First-principles data

isolated H atom adsorbed on the basal plane of single-layer 1T-HfSe2 by DFT-PBEsol (remark: the same calculation in r2SCAN+rVV10 missed its lab check on barriers) → hopping diffusion barrier in the easiest direction 0.171 eV